First-principles data

SrSO3 in P21/m, (010) surface, 13.1 Å film
functional: HSE06@PBE
ionisation energy: 6.8 eV

IrCoCu2Al4 in Cmm2, neutral Ir-on-Cu antisite, 32-atom cell
functional: DFT-PBE
mean radial shift ⟨Δr⟩ of the defect's first neighbours (negative if inward): 0.019 angstrom
maximum atomic displacement in the host lattice: 0.087 angstrom